GGA-PBEsol run on α-cristobalite SiO2(101) surface with 4.9 single silanol groups per nm², band of the O-H stretch of hydrogen-bonded OH bonded to Hf and Si (one mode per cell) at the reacting site before the step O-HfCl3* + HCOOH → O-HfCl2(O2CH)* + HCl (earlier: HfCl4 binds at O-H and loses Cl as HCl), 1.6 nm² supercell (remark: not checked against measurements) finished: surface-normal component of the infrared intensity per cell = 1.7 km/mol